Calculated properties

At the r²SCAN level, rhombohedral Mg2Zn5S7 (R3m) shows a cell parameter a of 3.858 angstrom and a c of 66.56 angstrom.
At the r²SCAN level, a substitutional Au impurity at the Cu site in triclinic CuPbF6 (P-1) (1 in every 4 substituted) shows a cell parameter a of 5.092 angstrom, a b-axis lattice constant of 5.138 angstrom, a c of 5.625 angstrom, a mean distance between the dopant and its 6 nearest neighbours of 2.230 angstrom and a per-atom volume change ΔV/V_0 of 3.501 %.
According to r²SCAN, a substitutional Zr impurity at the Fe site in rhombohedral BiFeO3 (R3c) (1 in every 8 substituted) has a cell parameter a of 5.635 angstrom, a c of 13.98 angstrom, a mean distance between the dopant and its 6 nearest neighbours of 2.094 angstrom and a per-atom volume change ΔV/V_0 of 2.942 %.
According to r²SCAN, a substitutional Sc impurity at the Hf site in monoclinic CsRbAg2HfSe4 (P2) (1 in every 4 substituted) has a cell parameter a of 6.299 angstrom, a b-axis lattice constant of 6.284 angstrom, a c of 7.710 angstrom, a mean distance between the dopant and its 4 nearest neighbours of 2.567 angstrom and a per-atom volume change ΔV/V_0 of -0.266 %.